DFT-r2SCAN predicts that PtPdCa4 (space group P4/mmm) has a D(E_F) with spin-orbit interaction of 0.29 per eV per atom.
DFT-r2SCAN predicts that Au8MgGe2 (space group C2/m) has a D(E_F) with spin-orbit interaction of 0.33 per eV per atom.
DFT-r2SCAN predicts that Sn3Rh9Y3P2 (space group P-62m) has a D(E_F) with spin-orbit interaction of 0.40 per eV per atom.
DFT-r2SCAN predicts that Sn2Cu2Mg2Ca (space group R-3m) has a D(E_F) with spin-orbit interaction of 0.21 per eV per atom.
DFT-r2SCAN gives Pt2CoSc4 (space group R-3m) a D(E_F) with spin-orbit interaction of 0.42 per eV per atom and a cohesive energy per atom with spin-orbit coupling (SOC) of 5.33 eV per atom.
r²SCAN+rVV10 predicts that AuPd4Te8 (space group R-3m) has a D(E_F) with spin-orbit interaction of 0.49 per eV per atom.
DFT-r2SCAN predicts that Sn4Pd3MgSr2 (space group P-4m2) has a D(E_F) with spin-orbit interaction of 0.46 per eV per atom.
DFT-r2SCAN gives Ba6RhAgAu2 (space group R3) a D(E_F) with spin-orbit interaction of 0.55 per eV per atom.
DFT-r2SCAN predicts that PtAgIn4 (space group P4/mmm) has a D(E_F) with spin-orbit interaction of 0.33 per eV per atom.
r²SCAN+rVV10 gives Rb2Au2UTe4 (space group C2/m) a D(E_F) with spin-orbit interaction of 0.30 per eV per atom.
DFT-r2SCAN predicts that In2ZnPt3Zr3 (space group Amm2) has a D(E_F) with spin-orbit interaction of 0.29 per eV per atom.
DFT-r2SCAN gives PtNbHf2 (space group P4/mmm) a D(E_F) with spin-orbit interaction of 0.80 per eV per atom and a cohesive energy per atom with spin-orbit coupling (SOC) of 6.46 eV per atom.
DFT-r2SCAN gives Pt4TiMg3 (space group P4/mmm) a D(E_F) with spin-orbit interaction of 0.42 per eV per atom and a cohesive energy per atom with spin-orbit coupling (SOC) of 4.70 eV per atom.
r²SCAN+rVV10 predicts that YCa6Te8 (space group Fm-3m) has a D(E_F) with spin-orbit interaction of 0.28 per eV per atom.
DFT-r2SCAN predicts that BaPt2In (space group R-3m) has a D(E_F) with spin-orbit interaction of 0.41 per eV per atom.
r²SCAN+U predicts that Fe4Ac3BaO12 (space group Amm2) has a D(E_F) with spin-orbit interaction of 0.10 per eV per atom.